Formula	Space group	Functional	Remark	net magnetic moment μ [μB/atom]
hexagonal TbZnSn	P6₃/mmc	r²SCAN	4f moments left out	0.00
orthorhombic Te₂SeO₇	Pmn2₁	HSE06+D3	-	0.00
monoclinic Ag₂CdSnSe₃S	Cm	r²SCAN	-	0.00
monoclinic GaVO₄ (gallium orthovanadate)	P2/c	r²SCAN	-	0.00
Ag2FeSnS4	I-42m	r²SCAN	-	0.00
LiCaAs	Pnma	vdW-DF-cx	-	0.00
tetragonal Ba₂MgAg₃Bi₄	P-4m2	r2SCAN+rVV10	-	0.00
GaPSe2S2	P222	HSEsol	-	0.00
CrB4	Pnnm	r²SCAN	-	0.00
ScIn2S4	R-3m	r2SCAN+rVV10	-	0.00
tetragonal Y₄P₃Se	I4/mmm	r²SCAN	-	0.00
trigonal K₃V₃O₈	P-3m1	r²SCAN	-	0.00
rhombohedral SrGa₂N₂	R-3m	r²SCAN	-	0.00
orthorhombic YBe₂B₄O₈(BO₃)	Pna2₁	r²SCAN	-	0.00
tetragonal Ga₂BiSb	I-42d	r2SCAN+rVV10	-	0.00
rhombohedral ordered HgSe₀.₇₅S₀.₂₅	R3m	r²SCAN	-	0.00